HSE06 run on o-HfO2 in Pca2_1, orthorhombic, H at an interstitial site complexed with a substitutional N impurity at the O site (H_i–N_O), charge -1, spin 1/2, on the O site with 3 Hf at a mean 2.10 Å, about C1 symmetry, nucleus: O with 1 H at 2.00 Å and 4 Hf at 2.12 to 2.24 Å, 2.21 Å from the atom with the most spin (remark: this charge is never the stable one; the electron may be partly the host's own; the sign means little, as η is near 1) finished: oxygen-17 quadrupole coupling constant (QCC) = 1.09 MHz, η = 0.94
PBEsol on HSE06 geometries run on α-Al2O3, O self-interstitial complexed with a substitutional Ge impurity at the Al site (O_i–Ge_Al), charge 0, spin 1/2, about C1 symmetry, nucleus: O with 3 Al at 1.83 to 2.03 Å and 1 Ge at 1.88 Å, 3.89 Å from the atom with the most spin (remark: this charge is never the stable one; the sign means little, as η is near 1) finished: oxygen-17 quadrupole coupling constant (QCC) = -3.42 MHz
r²SCAN on HSE06 geometries run on baddeleyite (ZrO2), substitutional Ir impurity at the Zr site (Ir_Zr), charge +2, spin 3/2, about C1 symmetry, nucleus: O with 1 Ir at 1.98 Å and 3 Zr at 2.23 to 2.42 Å, 1.98 Å from the atom with the most spin finished: oxygen-17 quadrupole coupling constant (QCC) = -4.63 MHz, net spin within the atom's Voronoi cell = 0.146 electrons
HSE06 run on HfZrO4 in Pc, C on O's site next to Ga on Hf's site, polar orthorhombic phase, Hf and Zr in alternate (001) planes, charge 0, spin 1/2, on the O site with 2 Hf and 1 Zr at a mean 2.11 Å, about C1 symmetry, nucleus: O with 1 Ga at 1.95 Å and 2 Zr at 2.02 to 2.10 Å, 2.96 Å from the atom with the most spin (remark: this charge is never the stable one; the sign means little, as η is near 1) finished: oxygen-17 quadrupole coupling constant (QCC) = 1.60 MHz, η = 0.99